BeTe (beryllium telluride) [P4_2/mnm, no. 136], -1% uniaxial strain along [110] / DFT-PBEsol / atomic volume 23.0 Å³ per atom